Computed values

## Ru3Co3Ge2Si4 [Amm2]
HSE06 hybrid DFT results
DOS near EF (about ±0.4 eV): 0.217 states/eV per atom
electron spin polarization in an energy window around EF: 33.26 %
largest single-site spin moment (m_max): 1.393 μB

## Hf2Pt3S7Se3, isolated sheet
DFT (PBEsol) results
calculated largest energy gap near the Fermi level: 0.718 eV
calculated HOMO-LUMO gap: 0.718 eV